At the r²SCAN level, the Σ73 (1 1 12)[1-10] symmetric tilt grain boundary in bcc Ta shows a minimum Ta-Ta distance of 2.60 angstrom.
At the rev-vdW-DF2 level, Ta single atom on a free-standing 1H-TaS$_{2}$ monolayer with a single O-for-S substitution in the top S layer (saddle-point geometry for through-sheet diffusion) shows a shortest Ta-Ta distance of 2.76 angstrom and a distortion energy of the sheet of 7.05 eV.
At the r²SCAN level, Ta at the Σ7 (321) symmetric tilt boundary with a [$\bar{1}$11] tilt axis in bcc molybdenum (substituted for Mo, areal solute concentration 5.38 atoms/nm²) (remark: the solute changed the boundary's structure) shows a minimum Ta-Ta distance of 2.73 angstrom, a shortest Ta-Mo contact of 2.74 angstrom, a Bader-analysis charge state of the tantalum solute (negative = electrons gained) of 0.51 e and a solute-induced expansion normal to the boundary (relative to the clean boundary) of 0.01 angstrom.